DFT results

crystal; system; theory; remark; threshold displacement energy for any permanent damage [eV]; TDE for Frenkel pair production (PKA or any other atom) [eV]
BN; recoiling N atom, hexagonal BN structure, bonded to 3 B, 192-atom cell at 0 K, at r2SCAN+rVV10's lattice, kicked about 3° off [-1010], 3° from pointing at a bonded neighbour, on a line that passes 0.1 Å from the B atom 1.4 Å ahead; r²SCAN molecular dynamics; not checked against measurements; 84.8; 84.8